PET-OMat-S (machine-learned potential) gives TaNi5 in Cmmm a lowest q = 0 optical phonon frequency ν_opt (minus sign if imaginary) of 146.9 1/cm.
HSE06 gives Nb2VMn3 in P4/mmm ((110) plane strained biaxially by +3%) a lowest q = 0 optical phonon frequency ν_opt (minus sign if imaginary) of 103.5 1/cm.
PET-OMat-S (machine-learned potential) gives TiNiP in P6_3/mmc a lowest q = 0 optical phonon frequency ν_opt (minus sign if imaginary) of 132.9 1/cm.
PBEsol predicts that CuInSiS4 in I-4 (+1% biaxial strain parallel to (001), zero out-of-plane strain) has a lowest q = 0 optical phonon frequency ν_opt (minus sign if imaginary) of 83.16 1/cm, an average high-frequency dielectric constant of 7.216 and a long-wavelength index of refraction (isotropic average) of 2.686.
CHGNet 0.3.0 (machine-learned potential) gives AlBAs2 in R3m (at 10 GPa) a lowest q = 0 optical phonon frequency ν_opt (minus sign if imaginary) of 15.40 1/cm.
PBEsol predicts that cubic BaFeO3 (+2.4% biaxial strain parallel to (111), zero out-of-plane strain) has a lowest q = 0 optical phonon frequency ν_opt (minus sign if imaginary) of 71.32 1/cm.
HSE06+D3 predicts that Cl in P2_1/c (under an applied pressure of 1.5 GPa) has a lowest q = 0 optical phonon frequency ν_opt (minus sign if imaginary) of 71.20 1/cm.
PBEsol predicts that Zr2Nb2CN in P2/m has a lowest q = 0 optical phonon frequency ν_opt (minus sign if imaginary) of 148.2 1/cm, a λ of 0.237 and an electron MFP at 300 K of 8.709 nm.
PET-OMat-S (machine-learned potential) gives Sc2AlTl in Fm-3m a lowest q = 0 optical phonon frequency ν_opt (minus sign if imaginary) of 134.3 1/cm.
r2SCAN+D3(BJ)-ATM gives BaCdH2O2F2 in Pm a lowest q = 0 optical phonon frequency ν_opt (minus sign if imaginary) of 53.07 1/cm, an average high-frequency dielectric constant of 2.633 and a long-wavelength index of refraction (isotropic average) of 1.623.
SG4 predicts that InPO4 in I-4 has a lowest q = 0 optical phonon frequency ν_opt (minus sign if imaginary) of 98.90 1/cm.
rVV10 predicts that Kr in Pm-3n (at 1.5 GPa) has a lowest q = 0 optical phonon frequency ν_opt (minus sign if imaginary) of 25.68 1/cm.